1. W4CuAgAl6 (space group C2/m, #12): MACE-MPA-0 (machine-learned potential) B0 184 GPa
2. HfVCS (space group P-6m2, #187), on the lattice of HfNbCS: HISS density of states within about 0.2 eV of the Fermi energy 0.312 states/eV per atom
3. Hf2Pt2GeSn (space group R3m): PET-MAD-S 1.6 (machine-learned potential) B0 141 GPa
4. K6B2Sb2AsP (space group P1, #1): DFT-PBEsol volume per atom 32.6 Å3/atom
5. KBiTi2O6 (space group P4mm, #99): r²SCAN+D3(BJ)-ATM calculated energy band gap 2.75 eV; vs measured: K0.5Bi0.5TiO3 (alloy, P4mm): optical gap = 3.01 eV (ceramic, direct, UV-visible)
6. Ag3AlGa2O6 (space group C2/m), +2% uniaxial strain along [001], other dimensions held: DFT-PBEsol E_strain 5.676 meV per atom, applied uniaxial stress (σ > 0 for tension) 7.657 GPa
7. Tl4IrO4 (space group C2/m, #12): DFT-HSE06 volume per atom 23.1 Å3/atom
8. Al2InP3 (space group P6322, #182), -2.4% biaxial strain in the (10-10) plane: DFT-r2SCAN volume per atom 17.4 Å3/atom